{"compound": "α-quartz SiO₂(101̄0) at 7.6 vicinal silanol groups/nm²", "system": "etch step (*O)3Si(OH) + HF(g) + H2O(g) → (*O)2SiF(OH) + *OH + H2O(g) (HF breaking the Si-O back bond, with H2O as the proton's relay), 1.31 nm² cell", "method": "r²SCAN+rVV10", "highest occupied level of the slab (after the step, with any gaseous product gone, relative to vacuum) [eV]": -8.35, "lowest unoccupied level of the slab (after the step, with any gaseous product gone, relative to vacuum) [eV]": -2.05, "change in the cell's outward dipole (after the step, with any gaseous product gone, from the surface before the step) [e Å]": -0.01}
{"compound": "In₂O₃ (amorphous)", "system": "O atom (bonded to 3 In; 3.70 Å from the defect) at an O vacancy holding one H (charge +1; as H on metal; the missing O was bonded to 4 In; nearest metals In at 2.3 Å, In at 2.4 Å, In at 2.5 Å, In at 2.6 Å and In at 3.5 Å)", "method": "r²SCAN", "remark": "such values missed their lab check; a learned potential made the glass", "quadrupole coupling C_Q of ¹⁷O [MHz]": 4.67, "field-gradient asymmetry η": 0.28}
{"compound": "zinc-blende AlP", "space_group": "F4̄3m, cubic", "system": "gold on the aluminum site (AuAl)", "method": "r²SCAN", "remark": "this charge state isn't settled", "Bader charge of the Au atom (defect charge +1) [e]": -0.13, "Bader charge of the Au atom (defect charge 0) [e]": -0.14}
{"compound": "reaction SiH(CH₃)₃* → SiH(CH₃)₂* + CH₃* on Mo(110) precovered with 2.3 acac per nm²", "system": "1.75 nm² cell, acac: acetylacetonate", "method": "optB88-vdW//rev-vdW-DF2", "remark": "the same calculation in rev-vdW-DF2 missed its lab check on clean surfaces' barriers; the layer has a lower arrangement that the search missed; only an estimate, as no saddle converged; further bonds break past the saddle", "activation barrier from the adsorbed reactant [eV]": 1.37, "energy of the transition state relative to the gas-phase reactant [eV]": 0.78}
{"compound": "orthorhombic IrSi", "space_group": "Pnma, orthorhombic", "system": "Os dissolved, rich limits set by the pure elements or spontaneous vacancies, ignoring other compounds", "method": "PBEsol on r²SCAN geometries", "remark": "not checked against measurements", "equilibrium activation energy of diffusion as an interstitial, from its most stable site (Ir-rich) [eV]": 4.06, "equilibrium activation energy of diffusion as an interstitial, from its most stable site (Si-rich) [eV]": 5.51}
{"compound": "cubic BeCu", "space_group": "Pm3̄m, cubic", "system": "in shear on (110) along [1-11], other stresses relaxed", "method": "GGA-PBEsol", "remark": "the same calculation in r2SCAN missed its lab check", "ideal shear strength (first peak of the true stress) [GPa]": 5.69}
{"compound": "the reaction Si3H8* → SiH3SiH2SiH2* + H* on Si-terminated C54-TiSi2(111) precovered with 5.9 I per nm²", "system": "1.36 nm² cell", "method": "rev-vdW-DF2", "remark": "not checked against measurements; it may split as it lands; the surface itself rearranges; an adsorbed state may be short-lived; the layer has a lower arrangement that the search missed", "reaction energy (each species adsorbed separately) [eV]": -0.47}
{"compound": "single C atom inserted into amorphous Ti₃₅Al₁₅N₅₀", "system": "mean over cells, at the most stable site", "method": "r²SCAN", "remark": "a most stable site has a host atom moved to another place, and a lower one may have been missed; a learned potential made the glass", "distance from C to the nearest host atom [Å]": 1.97, "coordination number of C": 5.7}
{"compound": "Pca2₁ HfO₂ with 6.25% La on cation sites, compensated by vacancies on 1.56% of O sites", "system": "(111) film at +2% biaxial strain, one quasi-random Hf30La2O63 cell, uniform polarization reversal with the polar and spacer layers swapping roles", "method": "HSE06 on r²SCAN+rVV10 geometries", "remark": "another path to the same state is lower", "computed band gap (at the transition state) [eV]": 5.22}
{"compound": "the gas-phase protolysis SiF4 + CH3CH2OH → SiF3OCH2CH3 + HF", "method": "ωB97X-D3(BJ)", "Si-F distance (reacting bond in the first reactant) [Å]": 1.57, "Si-F Mayer bond order (reacting bond in the first reactant)": 1.20, "Hirshfeld charge on the Si in the first reactant [e]": 0.69, "H-O distance (reacting bond in the second reactant) [Å]": 0.96, "H-O Mayer bond order (reacting bond in the second reactant)": 0.98}
{"compound": "diamond-cubic Ge", "system": "tellurium substitutional (TeGe), in its lowest form at each charge", "method": "HSE", "isotropic principal value of the elastic dipole (positive if it expands the crystal) (charge +2, Fermi level at the valence band top) [eV]": 8.2}
{"compound": "diamond (C)", "system": "zinc substitutional (ZnC), charge -1, spin 1/2, about C3v symmetry, nucleus: C with 3 C at 1.49 to 1.51 Å and 1 Zn at 1.78 Å, 2.93 Å from the atom with the most spin, mean of 3 alike", "method": "r²SCAN on HSE06 geometries", "net spin on the atom (in its Voronoi cell) [electrons]": 0.047}
{"compound": "RhCp(CO)2 adsorbed on Rh(211) precovered with 1.7 (Cp) per nm²", "system": "1.78 nm² cell", "method": "optB88-vdW//rev-vdW-DF2", "remark": "the same calculation in rev-vdW-DF2 missed its lab check on clean surfaces; the layer rearranges into a higher form than its reference, and a lower one may exist; an adsorbate's ring lies on the surface, and has nearly left its metal; a bond is so stretched that an adsorbate may be little more than its pieces; it may split as it lands; the search may have missed a lower arrangement of the layer", "change in adsorption energy from the clean surface (positive if weaker) [eV]": 0.64}
{"compound": "C-substituted InAlP₂ (P-4m2, 6.25% of In atoms replaced, dopant density 6.8×10²⁰ cm⁻³)", "system": "ordered alloy, periodic array of neutral dopants, at the undoped r2SCAN lattice, site symmetry m, no spin-orbit coupling", "method": "LAK on r²SCAN geometries", "remark": "not checked against measurements; another form is close in energy, and other methods may prefer it", "computed mean energy of the second-lowest majority-spin impurity band in the gap (above the valence band edge) [eV]": 2.16, "computed bottom of the second-lowest majority-spin impurity band in the gap (above the valence band edge) [eV]": 1.98, "computed top of the second-lowest majority-spin impurity band in the gap (above the valence band edge) [eV]": 2.24, "filling of the second-lowest majority-spin impurity band in the gap [%]": 0.0, "share on C of the second-lowest majority-spin impurity band in the gap [%]": 13, "share on C's neighbors of the second-lowest majority-spin impurity band in the gap [%]": 29}
{"compound": "tetragonal ordered AlSb₀.₅As₀.₅", "space_group": "P4̄m2, tetragonal", "system": "lead on the aluminum site (PbAl), an ordered alloy", "method": "HSE", "remark": "this method missed its lab check", "highest stable charge [e]": 1, "lowest stable charge [e]": 0.00}
{"compound": "Bi_4 cluster on the clean MgO(100) surface", "system": "lowest flat-lying form", "method": "r²SCAN+rVV10", "shortest Bi-Bi distance within the cluster [Å]": 2.95, "shortest distance to a surface O atom [Å]": 3.15, "net Bader charge on the cluster [e]": -0.11, "net Hirshfeld spin moment on the cluster [μB]": 0.0, "adhesion energy against the free cluster frozen in this shape (positive if bound) [eV]": 1.13}
{"compound": "2×1-reconstructed (100) face of silicon with one hydrogen atom chemisorbed on every dimer atom", "system": "band of the bend of CH bonded to two C and Hf (mixed with the C-C stretch of CH bonded to two C and Hf; the 4th highest in wavenumber of 6 such; 2 modes per cell) at the reacting site after the step Si-H* + Hf(MeCp)2Me(OMe) → Si-Hf(MeCp)2(OMe)* + CH4, 1.2 nm² cell", "method": "GGA-PBEsol", "remark": "the product may have lower forms", "harmonic wavenumber (intensity-weighted mean) [cm-1]": 926}
{"compound": "SiI₃CH₃* → CH₃* + SiI₃* on the Si-terminated ZrSi₂(021) surface (c < a < b)", "method": "r²SCAN+rVV10//rev-vdW-DF2", "remark": "not checked against measurements", "reaction energy (each species adsorbed separately) [eV]": -1.31}
{"compound": "a bilayer of H-WSTe (S-W-Te from the bottom) on H-WSTe (Te-W-S from the bottom) in AbA CbC stacking", "system": "sites lettered from the bottom, anions in capitals", "method": "rev-vdW-DF2 with spin-orbit coupling", "remark": "not checked against measurements", "valence band maximum relative to the vacuum above (at Γ) [eV]": -3.742, "share of the valence band maximum on layer 1 from the bottom [%]": 50, "share of the valence band maximum on layer 2 from the bottom [%]": 50, "conduction band minimum relative to the vacuum above (at 0.56 of the way from Γ to K) [eV]": -3.381, "share of the conduction band minimum on layer 1 from the bottom [%]": 50, "share of the conduction band minimum on layer 2 from the bottom [%]": 50}
{"compound": "gas-phase reaction IrHBr2 → IrBr + HBr", "method": "CCSD(T)//PBE0-D3(BJ)", "remark": "not checked against measurements; the saddle lies below the separated products; the program warned about an electronic state", "activation enthalpy at 298 K (one step) [kJ/mol]": 151.3}
{"compound": "Ir(111)/Pca2_1-Hf₀.₅Zr₀.₅O₂(111)/Ir(111) junction in short circuit", "system": "6 cation planes thick, ordered alloy, fcc Ir strained to fit the film, abrupt single-domain model, polarization counted from cubic fluorite, with 1/2 F added for each outermost cation at its top interface, polarized away from the top interface", "method": "RPBE on r²SCAN+rVV10 geometries", "remark": "not checked against measurements; includes any change in the interface's reconstruction", "energy change from the stoichiometric interface (relative to F2 at 0 K, uncorrected) [eV per F added]": -2.37}
{"compound": "baddeleyite-type HfO₂", "system": "defect pair of scandium on the hafnium site and a missing oxygen atom (ScHf–VO), on the O site with 4 Hf neighbours at a mean 2.20 Å, net spin 1 μB at charge 0 and 0 μB at charge -1, in a metastable form at charge 0", "method": "DD-r²SCAN", "remark": "the host also self-traps holes; such values missed their lab check", "emission width at 0 K (hole capture at charge -1) [eV]": 0.49}
{"compound": "the reaction SiHCl3* → SiCl3* + H* on Si-terminated tetragonal MoSi2(112) precovered with 4.0 N(CH3)2 per nm²", "system": "1.24 nm² cell", "method": "harmonic transition-state theory on rev-vdW-DF2", "remark": "this method missed its lab check on clean surfaces' barriers; the barrier may be too low, as DFT didn't follow the whole path; may be too fast, as any rise to the separated fragments isn't counted", "log10 of the forward rate constant in s⁻¹ (200 °C)": 2.9, "log10 of the forward rate constant in s⁻¹ (300 °C)": 4.5, "log10 of the forward rate constant in s⁻¹ (400 °C)": 5.7, "log10 of the reaction probability per collision from the gas (300 °C, if the layer doesn't block it)": -9.1}
{"compound": "vacuum-separated ZrO₂ (110) slab containing 6 cation planes and constructed from the tetragonal structure (space group P42/nmc)", "system": "indexed on a 3.6 × 3.6 × 5.2 Å cell, with 1 HCl taken up on each face per 26 Å² cell", "method": "r²SCAN+rVV10", "remark": "the same calculation in HSE06 missed its lab check; it may have no barrier to the lower form; sensitive to the arrangement of H; only metastable; the k-mesh can miss a band edge", "ionisation energy (from the bulk band edge, face with the higher vacuum level) [eV]": 7.91, "ionisation energy (from the bulk band edge, face with the lower vacuum level) [eV]": 7.78}
{"compound": "a-Al₂O₃ functionalized with OH at 7.2 groups/nm²", "system": "C atom (in a molecule with no bond to the surface; bonded to H, N and 2 C; one of 2 alike) of intact adsorbed SiH3(NiPr2), coverage 0.90 per nm²", "method": "HSE06 ΔSCF on r²SCAN+rVV10 geometries", "remark": "not checked against measurements; one small patch, and a learned potential made the glass; the surface is metastable, as it has a lower form", "core-level C 1s binding-energy shift (relative to C bonded to H, N and 2 C in gaseous SiH3(NiPr2)) [eV]": -0.43}
{"compound": "hydroxylated wurtzite ZnO(0001), with 5.6 bridging OH per nm²", "system": "N atom (in C3H10NOSn; bonded to 2 C and Sn, and to Zn of the surface) of the adsorbed product of the step O-SnMe(NMe2)2* + H2O → O-SnMe(NMe2)(OH)* + HNMe2 (earlier: SnMe(NMe2)3 binds at O-H and loses NMe2 as HNMe2), coverage 0.92 per nm²", "method": "r²SCAN ΔSCF on r²SCAN+rVV10 geometries", "remark": "its lab check passed, but had no case like this; the slab has an unscreened polarization field; the slab's own field lowers the top's lines by roughly 0.2 eV against the substrate's; the product may have lower forms", "core-level N 1s binding energy (from the vacuum level of the adsorbate-free surface, calibrated to one measured line) [eV]": 401.77}
{"compound": "bare TiN(100)", "system": "S atom (bonded to O) of intact adsorbed SOCl2, coverage 0.86 per nm²", "method": "r²SCAN on r²SCAN+rVV10 geometries", "remark": "partly dissociated, with a bond stretched by over 18%; at best metastable, as a reacted form is lower", "Bader charge of S (ground state) [e]": 0.91, "Bader charge of S (with the core hole, counting its charge) [e]": 0.59, "adsorbate's gain of Bader electrons with the core hole (which overstates the charge transfer)": 1.12}
{"compound": "WCl₅/Ni(111), clean surface", "system": "coverage 1.20 per nm², intact", "method": "vdW-DF2", "remark": "the same calculation in r2SCAN+rVV10 missed its lab check", "adsorption energy (negative if bound) [eV]": -1.91}
{"compound": "Si-doped AlN (P63mc, 6.25% of Al sites substituted, 3.0×10²¹ cm⁻³)", "system": "periodic array of neutral dopants, at the undoped r2SCAN lattice, site symmetry 3m", "method": "r²SCAN", "remark": "not checked against measurements; another form is close in energy, and other methods may prefer it", "mean nearest-neighbor distance of Si [Å]": 1.763, "shortest nearest-neighbor distance of Si [Å]": 1.749, "longest nearest-neighbor distance of Si [Å]": 1.803, "displacement of Si from the lattice site [Å]": 0.02, "mean nearest-neighbor distance of the replaced atom in the undoped host [Å]": 1.891, "mean linear lattice strain if the cell were freed [%]": -0.014}
{"compound": "unsupported (100) nanosheet comprising 6 cationic layers of orthorhombic Pbcn-Hf₀.₅Zr₀.₅O₂", "system": "indexed on a 4.9 × 5.7 × 5.2 Å cell, Hf and Zr in alternate planes, with 1 H2O taken up on each face per 30 Å² cell", "method": "one-shot HSE06 on r²SCAN+rVV10 orbitals and geometries", "remark": "the same calculation in r2SCAN+rVV10 missed its lab check; the bare film is only metastable", "energy change from the bare film (per H2O taken up, negative if favorable) [eV]": -1.791}
{"compound": "4H-SiC", "space_group": "P63mc", "system": "Mg on Si's site next to interstitial H, on the quasi-cubic site of Si, net spin 2 μB at charge +1 and 1 μB at charge 0, in a metastable form at charge +1", "method": "HISS", "mass-weighted displacement ΔQ between the charge states (+1/0) [amu^½ Å]": 0.96, "largest displacement of an atom between the charge states (+1/0) [Å]": 0.12}
{"compound": "the reaction MoH2* + H* → MoH* + H2* on Si-terminated Mo5Si3(110)", "method": "rev-vdW-DF2", "remark": "this method missed its lab check; a much lower path may exist", "activation barrier from the separately adsorbed reactants [eV]": 2.02}